* Na$_{14}$Cd$_{2}$O$_{9}$ [#147], terbium incorporated on the sodium sublattice, at (0.04, 0.36, 0.09), Wyckoff 6g, synthesis conditions most conducive to this defect: r²SCAN with HSE06 band edges (remark: further charges may be stable) defect formation energy at mid-gap 0.73 eV
* CdZnTe2 [P3m1], In on Cd's site: DD-RSH-CAM ε(1−/1+) − E$_{v}$ 1.95 eV, E$_{c}$ − ε(1−/1+) 0.18 eV